First-principles data

Ag2CuFr3P2 (C2/m) by PET-MAD-S 1.6 (machine-learned potential) => formation energy -0.33 eV per atom
SiSb3 (R-3m) by PBEsol => formation energy 0.18 eV per atom